Computed values

At the HSE06 hybrid DFT level, monoclinic C₁₂H₁₂NO₂P (space group P2₁) shows a calculated least direct gap of 4.94 eV and a calculated band gap with spin-orbit coupling of 4.92 eV. According to r²SCAN+U, monoclinic Ca₂MnTaO₆ (space group P2₁/c) has a field gradient Vzz (Ca) of -2.28 ×10²¹ V/m², a field gradient's asymmetry (Ca) of 0.64, a quadrupole coupling size (Ca) of 2.25 MHz, a highest NQR line (Ca) of 0.462 MHz, a field gradient Vzz (Mn) of 6.22 ×10²¹ V/m² and a field gradient's asymmetry (Mn) of 0.06. At the r²SCAN+rVV10 level, triclinic C₁₈H₃₄Ge₄S₂ (space group P-1) shows a nearest neighbours (C–H) of 1.08 Å, a nearest neighbours (C–C) of 1.38 Å, a nearest neighbours (C–S) of 1.72 Å and a nearest neighbours (Ge–C) of 1.94 Å. At the r2SCAN meta-GGA level, trigonal RbNa₂RhH₆ (space group P-3m1) shows a nearest neighbours (Rh–H) of 1.66 Å, a nearest neighbours (Na–H) of 2.26 Å and a nearest neighbours (Rb–H) of 2.82 Å.